We ran PBEsol on CuAgHgSiTe₄ in I4̄ and found that its aggregate shear-wave velocity V_S is 1.676 km s⁻¹ and its Debye temperature from elastic wave velocities is 182.6 K. We ran optB88-vdW on BaLaMnO₄ in I4mm and found that its magnetic moment per atom is 0.57 μB per atom. We ran HSE06 on PbCd₃S₂Te₂ in P3m1 and found that its mean atomic volume is 32.2 Å3/atom. We ran SevenNet-l3i5 (machine-learned potential) on PbHgSe₂ in P3m1 and found that its formation energy from the elements is -0.31 eV per atom. Experiment gives Zn2GeO4 (R-3) a band gap of 4.68 eV. We ran LMBJ on Zn₂GeO₄ in I4̄2m and found that its calculated lowest direct bandgap is 4.470 eV. We ran SevenNet-0 (machine-learned potential) on Ir3Au in R-3m (+2% biaxial strain in the (0001) plane, other dimensions held) (remark: without LO-TO splitting) and found that its highest optical phonon frequency at Γ is 144 cm^-1. We ran r2SCAN+rVV10 on HfZrIr₂As₂ in P4̄m2 and found that its calculated lowest direct bandgap is 0.309 eV. We ran PBEsol on Pt₂Cu₃ in R3̄m (-2.4% equibiaxial strain in (0001)) and found that its calculated electronic band gap is 0.00 eV. We ran LDA on CoAlSi in F4̄3m and found that its mean atomic volume is 13.2 Å3/atom. We ran r²SCAN on NbCo₄Al in F4̄3m (-0.75% uniaxial strain parallel to [001]) and found that its theoretical density is 8.308 g/cm^3, its nearest-neighbor distance averaged over all atoms is 2.435 angstrom, its shortest Co–X distance (X in the first shell) is 2.296 angstrom, its maximum first-shell bond length around cobalt is 2.354 angstrom and its mean transverse normal strain is 0.262 %. We ran PET-OMat-S (machine-learned potential) on NbWSi in Pnma and found that its mean atomic volume is 15.8 Å3/atom. When InScCu₂O₂Te₂ in P4mm is calculated with HSE06, the D(E) averaged from about 0.2 eV below to about 0.2 eV above E_F is 0.203 states/eV per atom.